When the dissociation of adsorbed Si<sub>3</sub>H<sub>8</sub> into adsorbed SiH<sub>3</sub>SiHSiH<sub>3</sub> and H on Ni/Si-terminated NiSi(111) at a preadsorbed Si coverage of 2.6 nm⁻² (1.16 nm² cell) is calculated with harmonic transition-state theory on r²SCAN+rVV10//rev-vdW-DF2 (remark: the same calculation in rev-vdW-DF2 missed its lab check on clean surfaces' barriers), the log10 of the forward rate constant in s⁻¹ (200 °C) is 9.9, the log10 of the forward rate constant in s⁻¹ (300 °C) is 10.2, the log10 of the forward rate constant in s⁻¹ (400 °C) is 10.4, the log10 of the backward rate constant in s⁻¹ (300 °C, per site at unit coverages) is 2.1 and the log10 of the reaction probability per collision from the gas (300 °C) is -2.2.

We ran harmonic transition-state theory on rev-vdW-DF2 on the reaction Ta(N(CH3)2)(NH2)* → Ta(HN(CH3)2)(NH)* on N-terminated ε-TaN(10-11) (remark: this method missed its lab check on barriers) and found that its log10 of the forward rate constant in s⁻¹ (200 °C) is -2.2, its log10 of the forward rate constant in s⁻¹ (300 °C) is 0.6, its log10 of the forward rate constant in s⁻¹ (400 °C) is 2.6 and its log10 of the backward rate constant in s⁻¹ (300 °C) is 2.9.

We ran harmonic transition-state theory on optB88-vdW//rev-vdW-DF2 on the SiH<sub>2</sub>CH<sub>2</sub>CHCH<sub>2</sub>* → CH<sub>2</sub>CHCH<sub>2</sub>* + SiH<sub>2</sub>* step on the Ni-terminated (100) facet of δ-Ni<sub>2</sub>Si, indexed with b < a < c (remark: the same calculation in rev-vdW-DF2 missed its lab check on barriers) and found that its log10 of the forward rate constant in s⁻¹ (200 °C) is 1.5, its log10 of the forward rate constant in s⁻¹ (300 °C) is 3.6, its log10 of the forward rate constant in s⁻¹ (400 °C) is 5.1 and its log10 of the backward rate constant in s⁻¹ (300 °C, per site at unit coverages) is 6.2.

When the reaction Mo(CH3NCH2)(N(CH3)2)* → Mo(N(CH3)2)* + CH3NCH2* on Si-terminated Mo3Si(110) is calculated with harmonic transition-state theory on rev-vdW-DF2 (remark: this method missed its lab check on barriers), the log10 of the forward rate constant in s⁻¹ (200 °C) is 1.9, the log10 of the forward rate constant in s⁻¹ (300 °C) is 4.0, the log10 of the forward rate constant in s⁻¹ (400 °C) is 5.5 and the log10 of the backward rate constant in s⁻¹ (300 °C, per site at unit coverages) is 8.5.

We ran harmonic transition-state theory on r²SCAN+rVV10//rev-vdW-DF2 on the reaction IrF6* + Si* → IrF5* + SiF* on Ir(111) (remark: the same calculation in rev-vdW-DF2 missed its lab check on barriers) and found that its log10 of the forward rate constant in s⁻¹ (200 °C, per site at unit coverages) is 7.8, its log10 of the forward rate constant in s⁻¹ (300 °C, per site at unit coverages) is 8.7, its log10 of the forward rate constant in s⁻¹ (400 °C, per site at unit coverages) is 9.3 and its log10 of the backward rate constant in s⁻¹ (300 °C, per site at unit coverages) is -17.0.

When acetylacetonate ligand transfer to the Al/Sc-terminated Al<sub>3</sub>Sc(111) surface (AlH(acac)* → AlH* + acac*) (acac: acetylacetonate) is calculated with harmonic transition-state theory on rev-vdW-DF2 (remark: this method missed its lab check on barriers; DFT didn't follow the whole path), the log10 of the forward rate constant in s⁻¹ (200 °C) is 4.9, the log10 of the forward rate constant in s⁻¹ (300 °C) is 6.0, the log10 of the forward rate constant in s⁻¹ (400 °C) is 6.8 and the log10 of the backward rate constant in s⁻¹ (300 °C, per site at unit coverages) is 7.2.

We ran harmonic transition-state theory on RPBE//rev-vdW-DF2 on the elementary step Zn(C<sub>2</sub>H<sub>5</sub>)<sub>2</sub>F* + * → Zn(C<sub>2</sub>H<sub>5</sub>)F* + C<sub>2</sub>H<sub>5</sub>* on Mo(110) (remark: a bond is so stretched that an adsorbate may be little more than its pieces; only an estimate, as no saddle converged) and found that its log10 of the forward rate constant in s⁻¹ (200 °C) is 10.6, its log10 of the forward rate constant in s⁻¹ (300 °C) is 10.8 and its log10 of the forward rate constant in s⁻¹ (400 °C) is 11.0.

We ran harmonic transition-state theory on rev-vdW-DF2 on the reaction AlH3(N(CH3)3)* → AlH2(N(CH3)3)* + H* on Al-terminated RuAl(100) precovered with 14.9 Al per nm² (1.07 nm² cell) (remark: this method missed its lab check on clean surfaces' barriers; a bond is so stretched that an adsorbate may be little more than its pieces; an adsorbed state may be short-lived; the layer is metastable; may be too fast, as any rise to the separated fragments isn't counted) and found that its log10 of the forward rate constant in s⁻¹ (200 °C) is 10.9, its log10 of the forward rate constant in s⁻¹ (300 °C) is 11.0 and its log10 of the forward rate constant in s⁻¹ (400 °C) is 11.1.

We ran harmonic transition-state theory on RPBE//rev-vdW-DF2 on the dissociation step HCl(a) → Cl(a) + H(a) on the C49-TiSi<sub>2</sub>(021) slab terminated by Si (bulk cell a < c < b) and found that its log10 of the forward rate constant in s⁻¹ (200 °C) is 10.4, its log10 of the forward rate constant in s⁻¹ (300 °C) is 10.6, its log10 of the forward rate constant in s⁻¹ (400 °C) is 10.8, its log10 of the backward rate constant in s⁻¹ (300 °C, per site at unit coverages) is 0.7 and its log10 of the reaction probability per collision from the gas (300 °C) is -3.7.

When splitting of CHCHCHCH* into CHCHCH* + CH* on the mixed nitrogen/titanium-terminated TiN(100) surface is calculated with harmonic transition-state theory on optB88-vdW//rev-vdW-DF2 (remark: the same calculation in rev-vdW-DF2 missed its lab check on barriers), the log10 of the forward rate constant in s⁻¹ (200 °C) is -9.0, the log10 of the forward rate constant in s⁻¹ (300 °C) is -5.4, the log10 of the forward rate constant in s⁻¹ (400 °C) is -2.9 and the log10 of the backward rate constant in s⁻¹ (300 °C, per site at unit coverages) is 6.9.

When the reaction SiCl2I2* → SiClI2* + Cl* on Si-terminated tetragonal MoSi2(112) is calculated with harmonic transition-state theory on RPBE//rev-vdW-DF2 (remark: an adsorbate has partly split; the path may rise further; the barrier may be far too high, as the path may not begin at the reactant's lowest pose; only an estimate, as no saddle converged; the reactant is unbound in this method, so this means little), the log10 of the forward rate constant in s⁻¹ (200 °C) is 10.3, the log10 of the forward rate constant in s⁻¹ (300 °C) is 10.7 and the log10 of the forward rate constant in s⁻¹ (400 °C) is 11.1.

When the reaction Ta((CH3)3CN)(N(CH3)2)* → Ta((CH3)3CN)* + N(CH3)2* on Si-terminated TaSi2(10-12) is calculated with harmonic transition-state theory on optB88-vdW//rev-vdW-DF2 (remark: the same calculation in rev-vdW-DF2 missed its lab check on barriers; the barrier may be too low, as DFT didn't follow the whole path), the log10 of the forward rate constant in s⁻¹ (200 °C) is -0.7, the log10 of the forward rate constant in s⁻¹ (300 °C) is 1.6, the log10 of the forward rate constant in s⁻¹ (400 °C) is 3.1 and the log10 of the backward rate constant in s⁻¹ (300 °C, per site at unit coverages) is 7.0.

When the elementary step SiH<sub>2</sub>Cl* → SiHCl* + H* on the Si-terminated (210) surface of HfSi (cell with b < c < a) is calculated with harmonic transition-state theory on rev-vdW-DF2 (remark: this method missed its lab check on barriers), the log10 of the forward rate constant in s⁻¹ (200 °C) is 10.3, the log10 of the forward rate constant in s⁻¹ (300 °C) is 10.8, the log10 of the forward rate constant in s⁻¹ (400 °C) is 11.1 and the log10 of the backward rate constant in s⁻¹ (300 °C, per site at unit coverages) is 10.8.

When the reaction CH3CH2CH2* → CH3CH2CH* + H* on Ru(10-15) is calculated with harmonic transition-state theory on RPBE//rev-vdW-DF2, the log10 of the forward rate constant in s⁻¹ (200 °C) is 8.7, the log10 of the forward rate constant in s⁻¹ (300 °C) is 9.5, the log10 of the forward rate constant in s⁻¹ (400 °C) is 10.1 and the log10 of the backward rate constant in s⁻¹ (300 °C, per site at unit coverages) is 6.8.

When CH<sub>2</sub>CH* → CH<sub>2</sub>C* + H* on Rh(111) is calculated with harmonic transition-state theory on optB88-vdW//rev-vdW-DF2 (remark: the same calculation in rev-vdW-DF2 missed its lab check on barriers), the log10 of the forward rate constant in s⁻¹ (200 °C) is 11.9, the log10 of the forward rate constant in s⁻¹ (300 °C) is 12.1, the log10 of the forward rate constant in s⁻¹ (400 °C) is 12.2 and the log10 of the backward rate constant in s⁻¹ (300 °C, per site at unit coverages) is 7.7.

We ran harmonic transition-state theory on RPBE//rev-vdW-DF2 on CH<sub>2</sub>N* → CH<sub>2</sub>* + N* on the Al-terminated Al<sub>3</sub>Ta(110) surface and found that its log10 of the forward rate constant in s⁻¹ (200 °C) is 0.9, its log10 of the forward rate constant in s⁻¹ (300 °C) is 3.0, its log10 of the forward rate constant in s⁻¹ (400 °C) is 4.6 and its log10 of the backward rate constant in s⁻¹ (300 °C, per site at unit coverages) is 0.4.

When the reaction ZrBr4* → ZrBr3* + Br* on Si-terminated ZrSi2(021) (axes c < a < b) is calculated with harmonic transition-state theory on r²SCAN+rVV10//rev-vdW-DF2 (remark: the same calculation in rev-vdW-DF2 missed its lab check on barriers), the log10 of the forward rate constant in s⁻¹ (200 °C) is 10.1, the log10 of the forward rate constant in s⁻¹ (300 °C) is 10.5, the log10 of the forward rate constant in s⁻¹ (400 °C) is 10.8, the log10 of the backward rate constant in s⁻¹ (300 °C, per site at unit coverages) is 2.0 and the log10 of the reaction probability per collision from the gas (300 °C) is 0.0.

When the reaction CoCp(CO)* → Co(CO)* + (Cp)* on Al/Co-terminated CoAl(110) is calculated with harmonic transition-state theory on RPBE//rev-vdW-DF2 (remark: may include the slab's own magnetism; DFT didn't follow the whole path), the log10 of the forward rate constant in s⁻¹ (200 °C) is -1.2, the log10 of the forward rate constant in s⁻¹ (300 °C) is 1.3, the log10 of the forward rate constant in s⁻¹ (400 °C) is 3.1 and the log10 of the backward rate constant in s⁻¹ (300 °C, per site at unit coverages) is 8.5.

When the reaction MoO2(NH3)Cl* → MoO2(NH3)* + Cl* on Mo/N-terminated β-Mo2N(001) is calculated with harmonic transition-state theory on rev-vdW-DF2 (remark: this method missed its lab check on barriers; the barrier may be too low, as DFT didn't follow the whole path), the log10 of the forward rate constant in s⁻¹ (200 °C) is 8.1, the log10 of the forward rate constant in s⁻¹ (300 °C) is 8.9, the log10 of the forward rate constant in s⁻¹ (400 °C) is 9.5 and the log10 of the backward rate constant in s⁻¹ (300 °C, per site at unit coverages) is 5.3.

We ran harmonic transition-state theory on rev-vdW-DF2 on the reaction SiH3N(CH3)2* → N(CH3)2* + SiH3* on Si-terminated tetragonal WSi2(112) (remark: this method missed its lab check on barriers) and found that its log10 of the forward rate constant in s⁻¹ (200 °C) is 6.3, its log10 of the forward rate constant in s⁻¹ (300 °C) is 7.4, its log10 of the forward rate constant in s⁻¹ (400 °C) is 8.1, its log10 of the backward rate constant in s⁻¹ (300 °C, per site at unit coverages) is -0.1 and its log10 of the reaction probability per collision from the gas (300 °C) is -0.2.

When the surface reaction AlH<sub>3</sub>(N(CH<sub>3</sub>)<sub>3</sub>)(ads) → AlH<sub>3</sub>(ads) + N(CH<sub>3</sub>)<sub>3</sub>(ads) on Ni(111) is calculated with harmonic transition-state theory on r²SCAN+rVV10//rev-vdW-DF2 (remark: the same calculation in rev-vdW-DF2 missed its lab check on barriers; it probably has a faster way to split; no saddle, and the path may rise further), the log10 of the forward rate constant in s⁻¹ (200 °C) is -4.2, the log10 of the forward rate constant in s⁻¹ (300 °C) is -1.1, the log10 of the forward rate constant in s⁻¹ (400 °C) is 1.2, the log10 of the backward rate constant in s⁻¹ (300 °C, per site at unit coverages) is 5.4 and the log10 of the reaction probability per collision from the gas (300 °C) is 0.0.

When the surface reaction cyclo[CH(CH<sub>2</sub>CH<sub>3</sub>)CH<sub>2</sub>CH<sub>2</sub>CH<sub>2</sub>CH<sub>2</sub>]* → cyclo[C(CH<sub>2</sub>CH<sub>3</sub>)CH<sub>2</sub>CH<sub>2</sub>CH<sub>2</sub>CH<sub>2</sub>]* + H* on a CsCl-type RuSi(110) surface terminated by both Ru and Si is calculated with harmonic transition-state theory on rev-vdW-DF2 (remark: this method missed its lab check on barriers), the log10 of the forward rate constant in s⁻¹ (200 °C) is -1.3, the log10 of the forward rate constant in s⁻¹ (300 °C) is 1.1, the log10 of the forward rate constant in s⁻¹ (400 °C) is 2.7, the log10 of the backward rate constant in s⁻¹ (300 °C, per site at unit coverages) is 6.7 and the log10 of the reaction probability per collision from the gas (300 °C) is -9.7.

When CH<sub>3</sub>NHCH* → CH<sub>3</sub>NHC* + H* on Co(0001) is calculated with harmonic transition-state theory on r²SCAN+rVV10//rev-vdW-DF2 (remark: the same calculation in rev-vdW-DF2 missed its lab check on barriers), the log10 of the forward rate constant in s⁻¹ (200 °C) is 12.2, the log10 of the forward rate constant in s⁻¹ (300 °C) is 12.5, the log10 of the forward rate constant in s⁻¹ (400 °C) is 12.8 and the log10 of the backward rate constant in s⁻¹ (300 °C, per site at unit coverages) is 6.9.

We ran harmonic transition-state theory on RPBE//rev-vdW-DF2 on acetylacetonate ligand transfer to the Al/Ni-terminated NiAl(110) surface (Al(C<sub>2</sub>H<sub>5</sub>)(acac)* → Al(C<sub>2</sub>H<sub>5</sub>)* + acac*) (acac: acetylacetonate) and found that its log10 of the forward rate constant in s⁻¹ (200 °C) is -0.3, its log10 of the forward rate constant in s⁻¹ (300 °C) is 2.0, its log10 of the forward rate constant in s⁻¹ (400 °C) is 3.7 and its log10 of the backward rate constant in s⁻¹ (300 °C, per site at unit coverages) is 8.3.

We ran harmonic transition-state theory on RPBE//rev-vdW-DF2 on the surface step NH<sub>3</sub>* + I* ⟶ NH<sub>2</sub>* + HI* on NiSi<sub>2</sub>(111) terminated by Si (remark: a lower minimum lies just before the saddle) and found that its log10 of the forward rate constant in s⁻¹ (200 °C, per site at unit coverages) is 4.5, its log10 of the forward rate constant in s⁻¹ (300 °C, per site at unit coverages) is 6.3 and its log10 of the forward rate constant in s⁻¹ (400 °C, per site at unit coverages) is 7.5.

We ran harmonic transition-state theory on rev-vdW-DF2 on SiCl<sub>2</sub>* → SiCl* + Cl* on the Si-terminated CoSi<sub>2</sub>(111) surface (remark: this method missed its lab check on barriers) and found that its log10 of the forward rate constant in s⁻¹ (200 °C) is 5.3, its log10 of the forward rate constant in s⁻¹ (300 °C) is 6.7, its log10 of the forward rate constant in s⁻¹ (400 °C) is 7.6, its log10 of the backward rate constant in s⁻¹ (300 °C, per site at unit coverages) is 7.2 and its log10 of the reaction probability per collision from the gas (300 °C) is 0.0.

We ran harmonic transition-state theory on r²SCAN+rVV10//rev-vdW-DF2 on the reaction Co(tmeda)Cl2* → CoCl2* + tmeda* on Co/Si-terminated CoSi(100) (tmeda: tetramethylethylenediamine) (remark: the same calculation in rev-vdW-DF2 missed its lab check on barriers; the energy of spin polarization is rev-vdW-DF2's; no saddle, and the path may rise further; the slab's lower magnetic state isn't used) and found that its log10 of the forward rate constant in s⁻¹ (200 °C) is 11.8, its log10 of the forward rate constant in s⁻¹ (300 °C) is 12.0, its log10 of the forward rate constant in s⁻¹ (400 °C) is 12.2, its log10 of the backward rate constant in s⁻¹ (300 °C, per site at unit coverages) is 10.2 and its log10 of the reaction probability per collision from the gas (300 °C) is 0.0.

We ran harmonic transition-state theory on optB88-vdW//rev-vdW-DF2 on the SiClI<sub>2</sub>* → SiClI* + I* step on the Si-terminated IrSi(011) slab (axes b < a < c) (remark: the same calculation in rev-vdW-DF2 missed its lab check on barriers) and found that its log10 of the forward rate constant in s⁻¹ (200 °C) is 12.4, its log10 of the forward rate constant in s⁻¹ (300 °C) is 12.4, its log10 of the forward rate constant in s⁻¹ (400 °C) is 12.5 and its log10 of the backward rate constant in s⁻¹ (300 °C, per site at unit coverages) is 6.4.

When Ir(cyclo[C(CHCH<sub>3</sub>)CHCHCHCH])* → Ir* + cyclo[C(CHCH<sub>3</sub>)CHCHCHCH]* on Al/Ir-terminated IrAl(110) is calculated with harmonic transition-state theory on RPBE//rev-vdW-DF2 (remark: a much lower path may exist), the log10 of the forward rate constant in s⁻¹ (200 °C) is -4.7, the log10 of the forward rate constant in s⁻¹ (300 °C) is -1.5, the log10 of the forward rate constant in s⁻¹ (400 °C) is 0.7 and the log10 of the backward rate constant in s⁻¹ (300 °C, per site at unit coverages) is 4.7.

When the reaction HCO* → CH* + O* on Al-terminated Al3Ti(110) is calculated with harmonic transition-state theory on optB88-vdW//rev-vdW-DF2 (remark: the same calculation in rev-vdW-DF2 missed its lab check on barriers), the log10 of the forward rate constant in s⁻¹ (200 °C) is 12.2, the log10 of the forward rate constant in s⁻¹ (300 °C) is 12.4, the log10 of the forward rate constant in s⁻¹ (400 °C) is 12.5 and the log10 of the backward rate constant in s⁻¹ (300 °C, per site at unit coverages) is -6.0.

We ran harmonic transition-state theory on r²SCAN+rVV10//rev-vdW-DF2 on the reaction SiF2N(CH3)2* → SiFN(CH3)2* + F* on Si-terminated MnP-type RhSi(011) (axes b < a < c) (remark: the same calculation in rev-vdW-DF2 missed its lab check on barriers) and found that its log10 of the forward rate constant in s⁻¹ (200 °C) is 4.8, its log10 of the forward rate constant in s⁻¹ (300 °C) is 6.2, its log10 of the forward rate constant in s⁻¹ (400 °C) is 7.2 and its log10 of the backward rate constant in s⁻¹ (300 °C, per site at unit coverages) is 6.0.